First-principles data

Q: What does r²SCAN+rVV10 give for the band of the wag of SiH2 bonded to Cl and Sn (one mode per cell) at the reacting site after the step SiH2Cl2(g) → SiH2Cl* + Cl* (at the two atoms of one dimer (bare Si and bare Sn)) on (001) face of silicon (2×1 structure, rest of the surface covered with H) (in-plane cell area of 2.4 nm²) (remark: not checked against measurements; this method's intensities are noisy on Si and Ge, and weak ones by twofold or more; the product may have lower forms)?
A: The absolute IR intensity A per cell (E-field perpendicular to the surface) is 130 km/mol.

Q: What does rev-vdW-DF2 give for the band of the Si-O stretch of OH bonded to Si (mixed with the motion of the slab's own bonds; the lower in wavenumber of 2 such; one mode per cell) at the reacting site before the step O-H* + SiHCl3 → O-SiHCl2* + HCl on OH-terminated amorphous SiO2 (4.1 OH nm⁻²) (in-plane cell area of 1.5 nm²) (remark: not checked against measurements; one small patch, and a learned potential made the glass; less sure, as it couples to atoms that were held)?
A: The absolute IR intensity A per cell (E-field perpendicular to the surface) is 1.5 km/mol.